## SrTiO3–SrHfO3 perovskite superlattice with (001) orientation, 1/3 SL, zero-stress cell, space group 7 (Pc), pseudocubic frame, a ≤ b
DFT (LDA) results
remark: not checked against measurements; the cell is polar, so this may be a frozen ferroelectric's response; omits the quantum motion that keeps real SrTiO3 non-polar
ionic polarization calculated from formal charges: 6.8 μC/cm²

## Ge (germanium), complex formed by N on a lattice site and Al on a lattice site, at the measured lattice, charge -1, spin 1/2, about Cs symmetry, nucleus: Ge with 4 Ge at 2.45 Å, 4.05 Å from the atom with the most spin, mean of 2 alike
DFT-HSE06 results
remark: this charge is never the stable one; the isotropic part lacks core polarization
⁷³Ge principal hyperfine coupling constant of smallest magnitude: -13.0 MHz
⁷³Ge hyperfine principal value A_2 (ordered by magnitude): -13.5 MHz
⁷³Ge A-tensor eigenvalue of largest magnitude: -19.0 MHz

## amorphous In-Zn mixed oxide with a molar In-to-Zn ratio of 1:1, O atom (bonded to 2 In and 2 Zn; 3.25 Å from the defect) at an O vacancy (charge +2; the missing O was bonded to 1 In and 2 Zn; nearest metals Zn at 2.0 Å, In at 2.1 Å, Zn at 2.4 Å, Zn at 3.4 Å and Zn at 3.4 Å)
DFT-r2SCAN results
remark: not checked against measurements; a learned potential made the glass; includes a lasting rearrangement of the glass; without the cell's charged background, about 0.2 eV higher per unit of positive charge; with the core hole its sign may differ
initial-state ΔBE(O 1s) vs. the O mean in the defect-free film: 0.55 eV
initial-state contribution to the O 1s binding energy shift, referenced to the same atom with no defect present: 0.16 eV

## a 3-layer stack of WSi2N4 in AbBcBbA CaAbAaC AcCbCcA stacking, sites lettered from the bottom, anions in capitals
optB86b-vdW results
remark: not checked against measurements; this method probably binds layers somewhat too strongly
binding energy per interface between layers: 28.77 meV/Å²